Formula, Space group, Method, G [GPa], Young's modulus of elasticity [GPa], Lateral contraction ratio ν, Density [g/cm³], Hydrostatic bulk modulus [GPa], Universal anisotropy factor A_U
LaIr2Al2, I4/mmm, r2SCAN, 60.2, 155, 0.29, 10, 119, 0.19
Ba2PtF6, Cmce, r2SCAN, 12.2, 34.4, 0.41, 5.85, 60.6, 1.2